DFT results

* P atom replacing Ni at the coincident-lattice interface between orthorhombic Pnma NiSi(010) and TaN(0001) of WC structure type with Ta termination, solute occupying the most compressed Ni site, one per 1.42 nm², surface cells matched 5:19, rotated by 7.4°, TaN strained 3.5% and -3%: r²SCAN (remark: not checked against measurements; an idealized interface, with no sites tried inside the TaN) bulk-to-segregation-site energy difference for the solute, substitutional in bulk NiSi as reference (negative = exothermic segregation) -1.29 eV